Calculated properties

We ran r2SCAN+rVV10 on V2P3O10 (space group P21/m) (face: (0 1 1)) and found that its surface energy of the most stable (011) termination is 0.85 J/m².